Computed values

## ZrN (P6₃/mmc, #194), using the TaN cell parameters
PET-OMAD-S (machine-learned potential) results
elastic tensor component C44: 147.1 GPa
polycrystalline Poisson's ratio ν (Hill average): 0.319
longitudinal acoustic velocity (polycrystalline average): 8.479 km s⁻¹
polycrystalline transverse sound velocity: 4.370 km s⁻¹
θD from the mean sound velocity: 662.4 K
expt.: unstrained ZrN (Fm-3m): Poisson's ratio 0.25, Debye temperature 515 K (calorimetric)

## Na₄AgInH₈ (Cmmm, #65)
PET-OMAD-S (machine-learned potential) results
lowest optical-branch frequency at the BZ center (negative for an imaginary mode): -455.9 cm^-1